Simulation summary

At the one-shot HSE06 on r²SCAN+rVV10 orbitals and geometries level, a free-standing (111) film of 5 cation layers cut from polar orthorhombic (Pca21) ZrO2 (polar axis c, at -1.5% biaxial strain, bare) (remark: not checked against measurements) shows an energy of the equally strained crystal that it was cut from relative to the bulk monoclinic (P21/c) phase without strain of 78.4 meV per cation.
According to PBEsol on r²SCAN+rVV10 geometries, an isolated slab with 5 metal-atom layers built from bulk Fm-3m HfO2 in the (111) orientation (at +3% biaxial strain, bare, held to its symmetry) (remark: not checked against measurements) has an energy of the equally strained crystal that it was cut from relative to the bulk monoclinic (P21/c) phase without strain of 257.3 meV per cation.
According to r²SCAN on r²SCAN+rVV10 geometries, a substrate-free Hf0.5Zr0.5O2 film 6 cation layers thick, cut parallel to the (010) plane of the antipolar Pbca crystal (Miller indices referred to a 10.0 × 5.2 × 5.1 Å cell, alternating Hf and Zr planes, under +3% biaxial strain, clean surfaces) (remark: not checked against measurements) has an energy of the equally strained crystal that it was cut from relative to the bulk monoclinic (P21/c) phase without strain of 105.8 meV per cation.